{"formula": "strontium diphosphate (Sr2P2O7)", "sg": "C2/m", "case": "Sn substituting for P, Sn doping level: 16.7%", "xc": "DD-r2SCANH", "remark": "doubtful", "calculated largest energy gap near the Fermi level [eV]": 5.480}
{"formula": "W3B", "sg": "Cmcm", "case": "neutral H interstitial defect, in the boron-rich limit, using a cell of 24 atoms", "xc": "revTPSS", "remark": "doubtful: it includes the strain energy of another functional's geometry", "ΔEf [eV]": 0.16}